First-principles data

| formula | symmetry | system | method | remark | result |
|---|---|---|---|---|---|
| ZrO2 | Pca21, no. 29 | substitutional W impurity at the Zr site | HSE06 | further charges may be stable | transition level above valence band (+2/+1) 2.95 eV; transition level below conduction band (+2/+1) 2.55 eV; transition level above valence band (+1/0) 3.33 eV; transition level below conduction band (+1/0) 2.17 eV; transition level above valence band (0/-1) 4.59 eV; transition level below conduction band (0/-1) 0.92 eV |
| AgAlSeS(1 1 0) surface | Cc, no. 9 | top layer Ag, then Se, from the bulk band edges | r2SCAN | - | electron affinity 3.82 eV |
| MgCrO4 | Cmcm, no. 63 | substitutional P impurity at the Cr site | DD-RSH-CAM | further charges may be stable | transition level above valence band (0/-1) 2.89 eV; transition level below conduction band (0/-1) 2.75 eV |
| ZrCoIrIn(1 1 0) surface | F-43m, no. 216 | top layer ZrCoIrIn, then ZrCoIrIn | r2SCAN | - | tensile surface stress averaged over directions 3.0 N/m |
| InCrO4(0 0 1) surface | Cmcm, no. 63 | top layer a half-occupied layer of In, then O | r2SCAN+U | - | outer atoms move out from slab middle (In) 0.22 Å |
| L12 Mn3Ge | Pm-3m, no. 221 | dilute substitutional B impurity at the Ge site | r2SCAN | with a chemical potential of -0.48 eV for the replaced atom | heat of solution from its element 1.35 eV |
| LiNbO2 | R3m | (01-111) surface, ending in O over Nb | r2SCAN | - | work function 2.83 eV |
| CdZn3Se4 | Amm2, no. 38 | substitutional Al impurity at the Zn site, crystallographic site 4e at (0.5, 0.25, 0.25), synthesis conditions most favoring the defect | r2SCAN+rVV10 with HSE06 band edges | - | formation energy with Fermi level in mid gap -0.26 eV |